monoclinic Sc₆Se₂S₃(010) (C2/m), d_slab = 16.4 Å; SCAN+rVV10; computed band-gap energy: 0.00 eV
trigonal Ga₃PSb₂(11-20) (P3m1), d_slab = 6.3 Å; DFT-PBEsol; ionization potential: 4.87 eV
monoclinic NiPdNa₂O₄ (P2/m), Cu at the Pd position, doped with 25% copper; AM05; DOS within ~0.4 eV of EF: 0.370 states/eV per atom; spin polarisation of the electronic states near the Fermi level: 23.16 %; total magnetic moment per cell: 8.061 μB; maximum spin magnetic moment on a single atom: 1.237 μB
tetragonal CuAg₆ (I4/mmm), neutral Ag vacancy (site 2 of 3), cell size N_atoms = 35; DFT (LDA); DOS within ~0.4 eV of EF: 0.265 states/eV per atom
BaBiBO4 (C2/m), (001) surface, 12.8 Å film; r2SCAN+D3(BJ)-ATM; surface energy per unit area: 0.37 J/m2
Tl2LiAgI2Cl2 (Pmm2); BEEF-vdW; maximum phonon frequency at Γ (simulation cell): 308.8 cm-1
monoclinic Ag₅Pt₇(100) (P2/m), d_slab = 5.9 Å; HSE12s (remark: doubtful: it includes the strain energy of another functional's geometry); surface energy per unit area: 1.54 J/m2
orthorhombic AgLiCs₂BrCl₃ (Pmm2); N12; computed band-gap energy: 2.57 eV
SrSc4Ni5 (P4/mmm), (110) surface, 9.0 Å film; DFT-PBEsol; DOS within ~0.2 eV of EF: 0.692 states/eV per atom
tetragonal Al₄Ru₅W (P4/mmm); DFT-PBEsol; K0: 235 GPa
rhombohedral Cu₂IrMg₄(0001) (R-3m), d_slab = 7.0 Å; DFT (r2SCAN); ⟨dNN⟩: 2.585 Å; height difference between the highest and lowest nuclei in the film: 5.288 Å; minimum nearest-neighbour distance: 2.541 Å
rhombohedral In₂Au₄MgCa (R-3m); SG4; DOS within ~0.2 eV of EF: 0.312 states/eV per atom